{"formula": "hexagonal dinickel germanide", "sg": "P63/mmc", "xc": "LDA", "mean density of states in a window of roughly ±0.4 eV centred on EF [states/eV per atom]": 0.550}
{"formula": "HfZrBi", "sg": "I4mm", "case": "neutral Zr vacancy, 27-atom cell", "xc": "rev-vdW-DF2", "mean density of states in a window of roughly ±0.4 eV centred on EF [states/eV per atom]": 0.718}
{"formula": "tetragonal TiVGe", "sg": "I4/mmm", "case": "Vac_Ge^{×}, cell size N_atoms = 30", "xc": "HISS", "mean density of states in a window of roughly ±0.4 eV centred on EF [states/eV per atom]": 0.452}
{"formula": "monoclinic Sc6SbSe5", "sg": "C2/m", "case": "Te_Se (site 1 of 3), 1 of 20 replaced", "xc": "LDA", "mean density of states in a window of roughly ±0.4 eV centred on EF [states/eV per atom]": 0.605}